Within a mean-field microkinetic model on optB88-vdW//rev-vdW-DF2 (worse than guessing on published processes), the Ir(EtCp)(CO)2/purge/H2O2/purge cycle for thermal ALD of Ir on Ir(111) (doses: 10 Pa for 2 s then 100 Pa for 10 s, with 5 s purges) (remark: this model missed its lab check; the precursor already loosens a ligand as it lands; the model has no sink for the precursor's carbon, so any that stays limits growth; no growth of Ir, with solid C favoured; that may be false, as this functional puts deposition too far uphill) is found to have a net Ir loading per cycle at T = 100 °C of 0.088 atoms/nm².